Simulation summary

Compound & Symmetry & System & Functional & Remark & Result \\
\hline
AlTa₂ZrC₂ & P6₃/mmc & Nb replacing Zr, on 1 of 8 sublattice sites & PBEsol & - & density of electronic states g(E) within roughly 0.4 eV on either side of the Fermi level 0.289 states/eV per atom \\
BiAs₃S₆ & P2₁/m & freestanding sheet, thickness 1 layer & rVV10 & - & ionization energy 5.52 eV \\
(11-20) Mo₂TaC surface & P6₃/mmc & 6.0-Å-thick slab & PBEsol & - & specific surface energy 3.08 J/m2 \\
PtCoNi2B4 & Pm & - & r2SCAN & - & calculated bandgap energy 0.00 eV \\
AcLaTl2Se4 & P2/m & - & r2SCAN & - & volume per atom 33.5 Å^3/atom \\
(110) Pt₃Rh₅ surface & P4/mmm & 3.8-Å-thick slab & HSE06 & doubtful: it includes the strain energy of another functional's geometry & specific surface energy 2.40 J/m2 \\
MgLaPd4In2 & R-3m & (11-20) surface, 11.3 Å film & HSEsol & doubtful: it includes the strain energy of another functional's geometry & specific surface energy 1.19 J/m2 \\
ordered W₀.₂₅Mo₀.₇₅S₀.₅Se₁.₅ & Pm & neutral Se antisite on the S site (next to 2 Mo and 1 W), 24-atom simulation cell, with respect to the elemental phases & r2SCAN+rVV10 & - & formation energy 0.49 eV \\
(110) InPdPtY surface & F-43m & 4.7-Å-thick slab & TM & - & WF 3.37 eV \\
YScCu2O2Se2 & P4mm & neutral Cu-on-Se antisite (site 2 of 2), 32-atom cell & LDA & doubtful: the moment doesn't fit the electron count, so bands are partly filled on this k-mesh & total magnetic moment per cell 0.535 Bohr magnetons; maximum local spin moment 0.043 Bohr magnetons \\
(100) VHfO₄ surface & C2/m & 18.1-Å-thick slab & HSE06 & - & specific surface energy 1.08 J/m2 \\
InBi₂Sb₃Te₉ & P3m1 & Zr replacing Bi (site 1 of 2), on 1 of 6 sublattice sites & r2SCAN+D3(BJ) & - & calculated largest Eg near the Fermi energy 0.273 eV; calculated electronic gap between occupied and empty levels 0.000 eV \\
Au4Ag5InSn2 & P3m1 & Ga substituting for Sn (site 1 of 2), 1 in 8 & r2SCAN+SOC & doubtful: it includes the strain energy of another functional's geometry & energy of substitution -0.54 eV \\
ordered InP₀.₄Sb₀.₆ & Cm & Sn replacing In (site 3 of 5), on 1 of 15 sublattice sites & LDA & doubtful: it includes the strain energy of another functional's geometry & energy of substitution 0.70 eV \\
Ti5Ir3 & P63/mcm & - & vdW-DF3-opt1 & - & density of electronic states g(E) within roughly 0.4 eV on either side of the Fermi level 1.077 states/eV per atom \\
Y8GaSb3Te4 & R-3m & - & LDA & - & density of electronic states g(E) within roughly 0.4 eV on either side of the Fermi level 0.321 states/eV per atom \\